Calculated properties

| Compound | Theory | Remark | Enthalpy of reaction at 298 K [kJ mol⁻¹] |
|---|---|---|---|
| the gas-phase reaction Pt(CH3)2(CO)2 → Pt(CO)2 + C2H6 | CCSD(T)//PBE0-D3(BJ) | not checked against measurements | -6.8 |